Simulation summary

r2SCAN+rVV10 gives SbSrZr in P4/nmm, No. 129 a plasma energy of 2.11 eV, a vF,rms of 3.82 ×10⁵ m/s, a resistivity–mean free path product (ρλ) of 45.6 ×10⁻¹⁶ Ω m², a ħω_p,min of 0.55 eV, a maximum plasma energy ħω_p of 2.56 eV and a best-axis ρλ of 31.2 ×10⁻¹⁶ Ω m².
r2SCAN+rVV10 predicts that Ba2HfS6Sc in Fm-3m, No. 225 has a plasma energy of 2.25 eV, a vF,rms of 3.45 ×10⁵ m/s and a resistivity–mean free path product (ρλ) of 33.9 ×10⁻¹⁶ Ω m².
DFT-r2SCAN predicts that Ga2PdY2 in P4/mbm, No. 127 has a plasma energy of 3.28 eV, a vF,rms of 3.85 ×10⁵ m/s, a resistivity–mean free path product (ρλ) of 18.6 ×10⁻¹⁶ Ω m², a ħω_p,min of 2.62 eV, a maximum plasma energy ħω_p of 4.30 eV and a best-axis ρλ of 10.5 ×10⁻¹⁶ Ω m².
DFT-r2SCAN predicts that Mn3Rh4V in Pmmm, No. 47 has a plasma energy of 3.56 eV, a vF,rms of 3.98 ×10⁵ m/s, a resistivity–mean free path product (ρλ) of 17.4 ×10⁻¹⁶ Ω m², a ħω_p,min of 2.73 eV, a maximum plasma energy ħω_p of 4.00 eV and a best-axis ρλ of 13.9 ×10⁻¹⁶ Ω m².